First-principles data

## double perovskite strontium aluminum niobate, zinc on the aluminum site (Zn_Al), on 1 of 4 sublattice sites
HSE06 results
remark: doubtful: it includes the strain energy of another functional's geometry
substitution energy: 7.3 eV

## La₄Au₃Ag [Pm], hafnium on the lanthanum site (Hf_La) (site 4 of 4), on 1 of 16 sublattice sites
r2SCAN results
substitution energy: 1.4 eV

## Ca2GaAl2 [C2/m], Zn substituting for Ga, 1 in 6
r2SCAN+rVV10 results
substitution energy: 0.6 eV

## beta-W-type Nb₃In, copper on the niobium site (Cu_Nb), on 1 of 24 sublattice sites
PBEsol results
substitution energy: 0.3 eV